pristine AlN(10-10), surface Al atom (bonded to 3 N, and to N of the adsorbate; 0.1 Å below the adsorbate-free surface's top heavy atom) beside intact adsorbed N2, coverage 1.08 per nm² by PBEsol ΔSCF on r2SCAN+rVV10 geometries (remark: its lab check passed, but had no case like this; its calibration, in a metal, may not carry over) -> core-level Al 2p3/2 binding energy (from the vacuum level of the adsorbate-free surface, calibrated to one measured line) 78.29 eV
bare α-Al2O3(0001), surface Al atom (bonded to 3 O, and to O of the adsorbate; 0.4 Å above the adsorbate-free surface's top heavy atom) beside reacted hexafluoroacetylacetone (enol) (split into C5HF6O2 (on Al) and H (on O)), coverage 0.73 per nm² by HSE06 ΔSCF on r2SCAN+rVV10 geometries (remark: its lab check passed, but had no case like this; its calibration, in a metal, may not carry over; other products may be lower) -> core-level Al 2p3/2 binding energy (from the vacuum level of the adsorbate-free surface, calibrated to one measured line) 79.39 eV
pristine RuAl(110), Al atom (bonded to 3 Cl, and to 2 Ru and Al of the surface) of intact adsorbed AlCl3, coverage 1.00 per nm² by r2SCAN ΔSCF on r2SCAN+rVV10 geometries (remark: its lab check passed, but had no case like this; its calibration, in a metal, may not carry over; at best metastable, as a reacted form is lower) -> core-level Al 2p3/2 binding energy (from the Fermi level, calibrated to one measured line) 73.93 eV
pristine NiAl(110), surface Al atom (bonded to 6 Ni and 2 Al, and to O of the adsorbate; 0.2 Å above the adsorbate-free surface's top heavy atom; one of 2 alike) beside intact adsorbed MoO2Cl2, coverage 1.08 per nm² by PBEsol ΔSCF on r2SCAN+rVV10 geometries (remark: its lab check passed, but had no case like this; its calibration, in a metal, may not carry over) -> core-level Al 2p3/2 binding energy (from the Fermi level, calibrated to one measured line) 72.85 eV
amorphous SiO2 with 4.1 OH per nm², Al atom (in C2H6Al; bonded to 2 C, and to 2 O of the surface) of reacted AlMe3 (split into C2H6Al (on O) and CH3 (on Si)), coverage 0.69 per nm² by PBEsol ΔSCF on r2SCAN+rVV10 geometries (remark: its lab check passed, but had no case like this; one small patch, and a learned potential made the glass; the surface is metastable, as it has a lower form; its calibration, in a metal, may not carry over; other products may be lower) -> core-level Al 2p3/2 binding energy (from the vacuum level of the adsorbate-free surface, calibrated to one measured line) 78.96 eV